Computed values

r2SCAN with HSE06 band edges run on interface between Ru3Re and a-SiO2 (remark: a learned potential made the glass; doubtful) finished: p-type Schottky barrier height = 4.921 eV
r2SCAN with HSE06 band edges run on YRh2 on AlSb(001) (remark: this method failed its lab check) finished: n-type Schottky barrier height = 0.71 eV, p-type Schottky barrier height = 0.86 eV
r2SCAN+rVV10 with HSE06 band edges run on film of P63/mmc Re(10-10) on Cmc21 Bi2SiO5(110) (remark: this method failed a lab check: a barrier's change between two metals on one substrate) finished: p-type Schottky barrier height = 2.57 eV
HSE06 run on NiSi(100)/Si(111) junction with Zr replacing Ni at the interface, 1.3 × 10¹⁴ atoms per square centimeter (remark: another sort of site lies lower; an idealized interface; the same calculation in r2SCAN failed its lab check) finished: Schottky barrier height for electrons = 0.54 eV, ΦBp = 0.61 eV
r2SCAN+rVV10 run on Fd-3m La2Hf2O7(110)/I4mm BaSrTi2O6(100) [perovskite (110)] junction finished: interfacial work of separation = 1.09 J/m², shortest distance across the interface = 1.84 Å, interfacial dipole = -0.13 eV
dielectric-dependent PBE0 run on a-Si0.7Ti0.3O1.22N0.52/GaN insulator-semiconductor interface (remark: a learned potential made the glass) finished: calculated insulator bandgap Eg = 5.033 eV
r2SCAN+rVV10 run on P-421c Pd4Se(100)/C2/m As2Te3(001) junction (remark: this method failed a lab check: work of separation) finished: interfacial work of separation = 2.39 J/m²
r2SCAN+rVV10 run on interface between Cu(001) and La-terminated La2SiO5(010) (X1 oxyorthosilicate type) finished: vertical distance across the interface = 1.79 Å
HSE06 run on C in place of As at the interface of Al0.25Ga0.75As on GaAs(001), 1.56×10¹⁴ per cm² finished: energy to transfer the dopant from the GaAs interior to the interface = -0.11 eV, energy to transfer the dopant from the Al0.25Ga0.75As interior to the interface = -0.04 eV, ΔE for solute transfer (bulk GaAs → bulk Al0.25Ga0.75As) = -0.07 eV
a dielectric-dependent hybrid with spin–orbit coupling run on Pb0.5Ba0.5HfO3–BaSnO3 heterointerface, coherently strained to (001)-oriented BaSnO3 (remark: this method failed a lab check: barrier for electrons) finished: conduction-band edge of the second layer above that of the first layer = -2.318 eV
r2SCAN+rVV10 with HSE06 band edges run on Pnnm OsSb2(110) on R3m BaTiO3(11-20) finished: valence-band edge of the film above that of the substrate = 2.58 eV, conduction-band edge of the film above that of the substrate = -0.20 eV
r2SCAN+rVV10 run on C2/c Nb2O5(111)/Ibam Ba2ZnSb2(010) junction finished: interfacial work of separation = 0.94 J/m², shortest distance across the interface = 2.59 Å, interfacial dipole = 1.63 eV